Simulation summary

Q: What does HSE06 on r2SCAN geometries give for a Ga atom (neighbours O at 1.81, 1.90 and 1.90 Å; nearest metal Ga at 2.93 Å; 2.23 Å from the defect) with the most spin in its sphere at an O vacancy holding one H (charge 0; as H on metal; the missing O was bonded to 1 Ga and 3 Zn; nearest metals Zn at 1.8 Å, Zn at 2.0 Å, Ga at 2.2 Å, Zn at 2.5 Å and Zn at 3.2 Å) in amorphous In-Ga-Zn oxide (In:Ga:Zn = 1:3:6) (remark: a learned potential made the glass; this form is never the stable one in HSE06)?
A: The l = 0 component of the spin population in the atom's PAW augmentation sphere is 0.117 electrons, the spin-up minus spin-down p occupancy of the atom's PAW sphere is 0.095 electrons and the atomic d spin population ρd within the PAW radius is 0.010 electrons.